Calculated properties

Q: What does DFT (r2SCAN) give for the (010) surface of Ga2AlPAs2 (space group Imm2) (17.8 Å film)?
A: The electron affinity is 4.20 eV.

Q: What does DFT-PBEsol give for tetragonal ordered LiBr$_{0.5}$I$_{0.5}$(110) (space group I$\bar{4}$2d, tetragonal) (10.7 Å thick)?
A: The electron affinity is 2.15 eV.

Q: What does HSE06+D3(BJ) give for a 2D slab of rhombohedral UO$_{2}$F$_{2}$ (space group R$\bar{3}$m, rhombohedral) (3 layers thick)?
A: The electron affinity is 5.26 eV.

Task: estimate the DFT (r2SCAN) result for the (001) surface of PtBiS (space group P213) (6.3 Å film).
Answer: electron affinity 4.26 eV